DFT results

When an In atom (with a share of the trapped electrons; neighbours O at 2.08, 2.11, 2.50 and 2.56 Å; nearest metal In at 2.97 Å; 1.64 Å from the defect) at an O vacancy (charge 0; the missing O was bonded to 4 In; nearest metals In at 1.6 Å, In at 2.2 Å, In at 2.2 Å, In at 2.6 Å and In at 3.6 Å) in amorphous In-Ga oxide (In:Ga = 2:1) is calculated with r²SCAN (remark: such values missed their lab check, which had only other elements; a learned potential made the glass), the ¹¹⁵In C_Q is 390 MHz and the η (EFG) is 0.34.

When an In atom (bonded to 4 O at 2.06 to 2.14 Å) in a-In-Zn-O (cation ratio In:Zn = 5:1) (quenched sample no. 5, free of defects) is calculated with HSE06 on r²SCAN geometries (remark: such values missed their lab check, which had only other elements; a learned potential made the glass), the ¹¹⁵In C_Q is 372 MHz.